At the r²SCAN+rVV10 level, Sr8H8I5Br3 [Pm] shows a ρ_calc of 4.55 g/cm^3, an energy relative to competing phases of 9 meV per atom and an atomisation energy per atom of 3.39 eV atom⁻¹.
As measured, CdCl2 (R-3m) has a density of 4.1 g/cm³. At the r²SCAN+D4 level, CdCl2 [R-3m] shows a ρ_calc of 4.04 g/cm^3 and an energy relative to competing phases of -135 meV per atom.
According to r²SCAN+rVV10, Sr6N3HI2 [P-3m1] has a ρ_calc of 4.71 g/cm^3, an energy relative to competing phases of 9 meV per atom and an atomisation energy per atom of 3.77 eV atom⁻¹.
According to r²SCAN+rVV10, half-Heusler ZrRhBi has a ρ_calc of 10.29 g/cm^3, an energy relative to competing phases of -226 meV per atom and an atomisation energy per atom of 5.62 eV atom⁻¹.
At the r²SCAN+rVV10 level, CsHTe [P4/nmm] shows a ρ_calc of 4.31 g/cm^3, an energy relative to competing phases of 55 meV per atom and an atomisation energy per atom of 2.55 eV atom⁻¹.
According to r2SCAN, the Mg-Zn compound MgZn [P213] has a ρ_calc of 4.11 g/cm^3, an atomisation energy per atom of 1.59 eV atom⁻¹ and a D(EF) of 0.193 per eV per atom.
At the r2SCAN level, the europium gadolinium aluminum oxide EuGdAlO4 [I4mm] shows a ρ_calc of 7.98 g/cm^3, an energy relative to competing phases of 5 meV per atom, an atomisation energy per atom of 6.44 eV atom⁻¹ and a D(EF) of 0.07 per eV per atom.
At the r2SCAN level, the lithium palladium hydride Li4PdH4 [P4/mmm] shows a ρ_calc of 2.84 g/cm^3, an energy relative to competing phases of 24 meV per atom, an atomisation energy per atom of 2.64 eV atom⁻¹ and a D(EF) of 0.09 per eV per atom.
According to r2SCAN, the thorium ruthenium aluminum silicide Th3RuAl3Si2 [P-62m] has a ρ_calc of 8.16 g/cm^3, an atomisation energy per atom of 5.59 eV atom⁻¹ and a D(EF) of 0.516 per eV per atom.
Measurements on BaICl (Pnma) find a density of 4.6 g/cm³ (Eu-doped). At the r²SCAN+D3 level, BaICl [Pnma] shows a ρ_calc of 4.81 g/cm^3 and an energy relative to competing phases of -44 meV per atom.
According to r2SCAN, ScZrS2 [R-3m] has a ρ_calc of 4.69 g/cm^3, an energy relative to competing phases of 150 meV per atom and a D(EF) of 0.54 per eV per atom.
According to r²SCAN+rVV10, TaSeS [P3m1] has a ρ_calc of 7.79 g/cm^3, an energy relative to competing phases of 29 meV per atom, an atomisation energy per atom of 5.75 eV atom⁻¹ and a D(EF) of 0.52 per eV per atom.
At the r²SCAN+rVV10 level, Ti2CF2 [R-3m] shows a ρ_calc of 4.38 g/cm^3, an energy relative to competing phases of 116 meV per atom, an atomisation energy per atom of 6.19 eV atom⁻¹ and a D(EF) of 0.19 per eV per atom.
According to PBEsol, the titanium platinum silicide TiPt5Si [P4/mmm] has a ρ_calc of 16.62 g/cm^3 and a D(EF) of 0.20 per eV per atom.
As measured, Mg3(BO3)F3 (P63/m) has a density of 2.98 g/cm³ (fluoborite, natural mineral). According to r2SCAN, fluoborite (Mg3(BO3)F3) has a ρ_calc of 3.02 g/cm^3, an energy relative to competing phases of -21 meV per atom and an atomisation energy per atom of 5.59 eV atom⁻¹.
According to r²SCAN+rVV10, BaZnAlI7 [P1] has a ρ_calc of 4.32 g/cm^3, an energy relative to competing phases of 43 meV per atom and an atomisation energy per atom of 2.88 eV atom⁻¹.
In experiments on LiF (Fm-3m), the cohesive energy is 854.33 kJ/mol (standard enthalpy of atomisation at 298 K). In experiments on LiF (cubic, Fm-3m), the density is 2.635 g/cm³ (293 K). At the r²SCAN+rVV10 level, LiF [P42/mnm] shows a ρ_calc of 2.12 g/cm^3, an energy relative to competing phases of 57 meV per atom and an atomisation energy per atom of 4.40 eV atom⁻¹.
At the r2SCAN level, LiCaSb [Pnma] shows a ρ_calc of 3.80 g/cm^3, an energy relative to competing phases of -94 meV per atom and an atomisation energy per atom of 3.18 eV atom⁻¹.
At the r2SCAN level, Cs2BrClF2 [I4mm] shows a ρ_calc of 3.87 g/cm^3, an energy relative to competing phases of 10 meV per atom and an atomisation energy per atom of 2.96 eV atom⁻¹.
According to r2SCAN, the strontium yttrium arsenide Sr2Y5As5 [I4/mmm] has a ρ_calc of 4.63 g/cm^3, an energy relative to competing phases of 21 meV per atom, an atomisation energy per atom of 4.70 eV atom⁻¹ and a D(EF) of 0.22 per eV per atom.
Experimentally, Li7Si2 (Pbam) has a density of 1.292 g/cm³. At the PBEsol level, the lithium silicide Li7Si2 [R-3m] shows a ρ_calc of 1.38 g/cm^3 and a D(EF) of 0.21 per eV per atom.
At the r²SCAN+rVV10 level, the K-Pt compound K2Pt [Fm-3m] shows a ρ_calc of 4.35 g/cm^3, an energy relative to competing phases of 183 meV per atom and an atomisation energy per atom of 2.61 eV atom⁻¹.
At the r2SCAN level, SrZnPF [P4/nmm] shows a ρ_calc of 4.64 g/cm^3, an energy relative to competing phases of -8 meV per atom and an atomisation energy per atom of 4.00 eV atom⁻¹.
At the r²SCAN+rVV10 level, the lithium bismuth niobium sulfide LiBiNb2S4 [R-3m] shows a ρ_calc of 5.91 g/cm^3, an energy relative to competing phases of 10 meV per atom, an atomisation energy per atom of 5.00 eV atom⁻¹ and a D(EF) of 0.09 per eV per atom.